Computed values

compound & system & method & remark & shortest bond length O-Ga [Å] & longest bond length O-Ga [Å] \\
\hline
clean β-Ga2O3(010) surface & surface O atom (bonded to 3 Ga; 0.1 Å above the adsorbate-free surface's top heavy atom) beside intact adsorbed acetylacetone (enol), θ = 0.73 nm⁻² & r2SCAN+rVV10 & the surface is metastable, as it has a lower form; at best metastable, as a reacted form is lower; a bond of the surface opens & 1.78 & 2.04 \\